DFT results

Q: What does r²SCAN-L give for orthorhombic Ti2TaSi3 (#47)?
A: The calculated band gap is 0.00 eV.

Q: What does PET-OMAD-S (machine-learned potential) give for tetragonal Hf2RhAu (#123) (remark: doubtful: it relaxed to a cell whose proportions differ from the given one's by over 8%)?
A: The shear modulus (Hill average) is 32.51 GPa, the Young's modulus (Hill average) is 91.05 GPa, the elastic constant C11 is 168.9 GPa, the elastic constant C12 is 126.9 GPa, the elastic constant C13 is 154.3 GPa and the elastic constant C33 is 209.8 GPa.

Q: What does r²SCAN+rVV10 give for monoclinic HfZrS4 (#10) ((001) biaxial strain, ε∥ = -2.4%, ε⊥ = 0)?
A: The calculated smallest direct gap is 1.177 eV.

Task: estimate the r2SCAN meta-GGA result for monoclinic Ca2Hf3O8 (#12) (shear strain of +0.75% between the [100] and [010] directions).
Answer: static dielectric constant 14.5